Calculations on S₅Sc₆Se(010) surface [C2/m, monoclinic] (11.0 Å thin film) with r2SCAN meta-GGA yield a work function of 2.76 eV. Calculations on Co₄Rh(110) surface [I4/mmm, tetragonal] (5.4 Å thin film) with HSE06 hybrid DFT (remark: doubtful: the cells may be in different spin or electronic states, so their differences needn't come from the stated change) yield a work function of 4.36 eV. With DFT-LDA, we obtain for CuSr₂(100) surface [I4/mmm, tetragonal] (9.5 Å thin film) a work function of 3.12 eV. Calculations on a (100) film of CaPdAgSi2 (about 10 Å thick, with Au for the outermost Ag) with r2SCAN meta-GGA yield a work function of 4.23 eV. Calculations on a (100) film of CuFeSb (about 8 Å thick, with Ag for the outermost Cu) with HSE06 hybrid DFT (remark: doubtful) yield a work function of 4.53 eV. With DFT (PBEsol), we obtain for AuC₂Ti₄Zn(112̄0) surface [P6̄m2, hexagonal] (4.5 Å thin film) a work function of 3.61 eV. Calculations on KRhSe₂(112̄0) surface [R3m, rhombohedral] (3.8 Å thin film) with DFT (PBEsol) yield a work function of 3.69 eV. Calculations on a slab cut parallel to the (010) plane of TaW₃ (approx. thickness: 9 Å, orientation: {110} (parent cubic basis), substitution: Mo for outermost Ta) with SCAN+rVV10 yield a work function of 4.88 eV. With r2SCAN meta-GGA, we obtain for Cr₄Mo(100) surface [I4/m, tetragonal] (12.9 Å thin film) a work function of 4.37 eV. With r2SCAN meta-GGA, we obtain for NaCl-type neptunium monoarsenide(001) surface (8.6 Å thin film) a work function of 3.55 eV. Calculations on a slab cut parallel to the (100) plane of AuY (thickness of about 11 Å, with substitution of the outermost Au by Co) with DFT-LDA yield a work function of 2.57 eV. With r2SCAN+D3(BJ), we obtain for the (10-10) surface of Y3PSe2 [P-3m1] (13.8 Å film) a work function of 3.40 eV.